DFT results

Calculations on ordered W$_{0.75}$Mo$_{0.25}$O$_{3}$ (No. 25) with PBEsol yield a lowest optical phonon frequency at Γ (imaginary shown as negative) of -215.4 1/cm.
Calculations on RuAgCu2 (P2/m) (+3.6% biaxial strain in the (001) plane) with r²SCAN yield a maximum first-shell bond length around copper of 2.770 Å and a strain perpendicular to the (001) plane of -2.665 %.